Simulation summary

Si3GeSn2 (100) surface (Imm2), 4.1 Å thick hydrogen-passivated film
functional: revPBE
VBM depth below vacuum: 4.80 eV

CaB6 (calcium hexaboride) (Pm-3m), neutral V(Ca) center, 56-atom cell, B-rich growth conditions
functional: SevenNet-0 (machine-learned potential)
energy of formation: 0.45 eV